First-principles data

PW91 run on GeSb2S4 (space group R3m) (remark: doubtful: it includes the strain energy of another functional's geometry) finished: ΔH_f = -0.19 eV per atom
DFT-PBEsol run on Sr4RuIrO8 (space group C2/m), under biaxial strain of -1% in the (010) plane (remark: doubtful) finished: magnetic moment per atom = 0.07 μ_B/atom
PET-OMAD-S (machine-learned potential) run on Al2SeS, ultrathin sheet finished: average two-dimensional elastic modulus E_2D = 72.32 N/m
DFT-PBEsol run on B8N7P (space group Pm), +1.6% uniaxial deformation along [010], cell otherwise fixed finished: avg. NN distance r_NN = 1.584 angstrom, smallest first-neighbour distance of phosphorus = 1.777 angstrom, distance from P to its farthest first-shell neighbor = 1.846 angstrom
DFT-PBE run on CdMn3Te4 (space group P-3m1), +1% uniaxial strain along [11-20] (remark: not the ground state) finished: magnetic moment per atom = 1.61 μ_B/atom
DFT-PBEsol run on ε-iron monosilicide, +2% biaxial strain in (111), no Poisson relaxation (remark: doubtful: the gap is so narrow that the bands may be crossed or inverted) finished: calculated band gap = 0.12 eV; vs expt.: unstrained FeSi (B20, P213): band gap = 0.06 eV (approximate value)
DFT-PBEsol run on TaWCSi (space group C2/m), +2.4% biaxial strain in (001), no Poisson relaxation finished: avg. NN distance r_NN = 2.285 angstrom, smallest first-neighbour distance of silicon = 2.500 angstrom, distance from Si to its farthest first-shell neighbor = 2.679 angstrom
DFT-PBE run on CoNiCu2 (space group Pmm2), +1% uniaxial strain along [100] finished: volume = 11.4 Å3/atom
MS2 run on HTaS3 (space group R3m), at 2 GPa finished: density of states within about 0.2 eV of the Fermi energy = 0.264 states/eV per atom
DFT-PBEsol run on TiWC (space group P3m1) finished: lowest zone-center optical phonon frequency (negative if imaginary) = 186.0 cm^-1
revPBE run on CoMn (space group R-3m), shear strain of +3.6% between the [11-20] and [0001] directions finished: density of states within about 0.2 eV of the Fermi energy = 1.540 states/eV per atom, average v_F = 3.002 10⁵ m/s, spin polarization near E_F = 6.15 %, largest single-site spin moment (m_max) = 0.627 Bohr magnetons, ΔE vs. the undeformed cell = 6.173 meV/atom, shearing stress (τ) = 4.599 GPa
DFT-PBEsol run on TaNb (space group Cmmm), shear strain of +0.75% between the [010] and [001] directions finished: lowest zone-center optical phonon frequency (negative if imaginary) = 116.8 cm^-1
PBE0 run on CsAuSe (space group Cmcm) finished: calculated min. direct gap = 3.245 eV
DFT-PBEsol run on FeB-type HfSi (space group Pnma), +0.5% biaxial strain in the (001) plane finished: distance from Si to its farthest first-shell neighbor = 2.877 angstrom, perpendicular strain ε_⊥ along the (001) normal = -0.263 %
GW (G0W0 from PBE) run on rhombohedral barium titanate (space group R3m) finished: calculated band gap = 3.92 eV; vs expt.: BaTiO3 (P4mm): band gap = 3.3 eV (n-type)
MACE-MPA-0 (machine-learned potential) run on PtCu2Al3 (space group P4/mmm) finished: volume = 13.7 Å3/atom
DFT-PBE run on PbZnSSe (space group R3m) finished: electron band mass = 0.29 m_0
SevenNet-0 (machine-learned potential) run on CoCu (space group Pm-3m) finished: Hill-averaged shear modulus G_H = 44.32 GPa, E_Hill = 123.2 GPa, structural energy difference relative to the Cmmm form = 51.68 meV/atom, Poisson's ratio (Hill) = 0.390
GFN1-xTB (tight binding) run on W3MoS4Se4 (space group P3m1), under biaxial strain of -1% in the (0001) plane finished: volume = 17.7 Å3/atom
SevenNet-l3i5+D3(BJ) (machine-learned potential) run on Hf2GeSiO8 (space group I-4m2) finished: volume = 11.3 Å3/atom
DFT-r2SCAN run on HfCo6Ge4Si2 (space group P-6m2), -2% biaxial strain in the (11-20) plane finished: lattice constant a = 4.903 angstrom, unit-cell edge length c = 7.431 angstrom, calculated density = 9.278 g cm⁻³, avg. NN distance r_NN = 2.348 angstrom, smallest first-neighbour distance of silicon = 2.309 angstrom, distance from Si to its farthest first-shell neighbor = 2.344 angstrom
DFT-PBE run on ZrSiC2 (space group P63mc) finished: lowest zone-center optical phonon frequency (negative if imaginary) = 46.44 cm^-1
MACE-MPA-0 (machine-learned potential) run on CaSnTi2O6 (space group P4/mmm) finished: Hill-averaged shear modulus G_H = 92.79 GPa, E_Hill = 238.3 GPa, C11 = 318.7 GPa, C12 = 113.7 GPa, C13 = 114.8 GPa, C33 = 333.3 GPa
PET-MAD-S 1.6 (machine-learned potential) run on KPb2PCl2 (space group P-6m2), at 6 GPa (remark: without LO-TO splitting) finished: ω_max(Γ) = 269 cm^-1